Simulation summary

Task: estimate the TM result for FeRh3 in P6_3/mmc, hexagonal (remark: not the ground state; doubtful: it includes the strain energy of another functional's geometry).
Answer: energy of formation 0.0 eV/atom

Task: estimate the r2SCAN meta-GGA result for CoNi5Cu10 in Cmmm.
Answer: energy of formation 0.1 eV/atom